orthorhombic Al4PAs2Sb (Pmm2) was studied in DFT (r2SCAN), where its mean electron effective mass equals 0.29 electron masses.